{"formula": "CoGaS3 (cobalt gallium sulfide)", "sg": "#36", "xc": "r2SCAN+rVV10", "density [g/cm³]": 3.64, "energy above competing phases [meV/atom]": 189, "cohesive energy [eV/atom]": 3.94}
{"formula": "LiMg5NiMnO8", "sg": "#71", "xc": "r2SCAN+rVV10", "density [g/cm³]": 4.24, "energy above competing phases [meV/atom]": 36, "cohesive energy [eV/atom]": 5.20}
{"formula": "La2CdSb4", "sg": "P-4m2", "xc": "r2SCAN meta-GGA", "density [g/cm³]": 6.77, "energy above competing phases [meV/atom]": 13, "cohesive energy [eV/atom]": 3.66, "states at Fermi level [per eV per atom]": 0.27}
{"formula": "Ca2ZrN2 (calcium zirconium nitride)", "sg": "#166", "xc": "r2SCAN+rVV10", "density [g/cm³]": 3.84, "energy above competing phases [meV/atom]": 62, "cohesive energy [eV/atom]": 5.41, "states at Fermi level [per eV per atom]": 0.33}
{"formula": "Hg2CdZnPo4", "sg": "#121", "xc": "r2SCAN+rVV10", "density [g/cm³]": 8.14, "energy above competing phases [meV/atom]": 17, "cohesive energy [eV/atom]": 1.93, "states at Fermi level [per eV per atom]": 0.01}
{"formula": "SrSmCuSe3 (strontium samarium copper selenide)", "sg": "#63", "xc": "DFT (PBE)", "density [g/cm³]": 5.83, "energy above competing phases [meV/atom]": -36}
{"formula": "Hf3GeB5", "sg": "#187", "xc": "DFT (PBE)", "density [g/cm³]": 10.59, "energy above competing phases [meV/atom]": 43, "cohesive energy [eV/atom]": 6.90, "states at Fermi level [per eV per atom]": 0.13}
{"formula": "RbRhOF4", "sg": "#12", "xc": "r2SCAN+rVV10", "density [g/cm³]": 4.68, "cohesive energy [eV/atom]": 3.79}
{"formula": "Cs2AgYCl6", "sg": "Fm-3m", "xc": "r2SCAN meta-GGA", "density [g/cm³]": 3.64, "energy above competing phases [meV/atom]": -16, "cohesive energy [eV/atom]": 3.79}
{"formula": "KAlO2 (potassium aluminum oxide)", "sg": "#122", "xc": "r2SCAN meta-GGA", "density [g/cm³]": 2.84, "cohesive energy [eV/atom]": 5.34}
{"formula": "GdPt2Pb", "sg": "P63/mmc", "xc": "DFT (PBE)", "density [g/cm³]": 14.30, "energy above competing phases [meV/atom]": 78, "cohesive energy [eV/atom]": 5.17, "states at Fermi level [per eV per atom]": 0.56}
{"formula": "NH2S2Cl3", "sg": "#1", "xc": "r2SCAN+D4", "density [g/cm³]": 1.83, "energy above competing phases [meV/atom]": 219}
{"formula": "ZnMnCl4 (zinc manganese chloride)", "sg": "#43", "xc": "r2SCAN+U", "density [g/cm³]": 3.34, "energy above competing phases [meV/atom]": 53}
{"formula": "Rh2UO6 (rhodium uranium oxide)", "sg": "#136", "xc": "r2SCAN meta-GGA", "density [g/cm³]": 8.43, "energy above competing phases [meV/atom]": -43, "cohesive energy [eV/atom]": 5.70}
{"formula": "TaV2B6 (tantalum vanadium boride)", "sg": "#191", "xc": "DFT (PBE)", "density [g/cm³]": 7.72, "cohesive energy [eV/atom]": 6.98, "states at Fermi level [per eV per atom]": 0.38}
{"formula": "L21 Co2TaGa", "xc": "DFT (PBE)", "density [g/cm³]": 11.59, "energy above competing phases [meV/atom]": -71, "cohesive energy [eV/atom]": 5.55, "states at Fermi level [per eV per atom]": 0.22}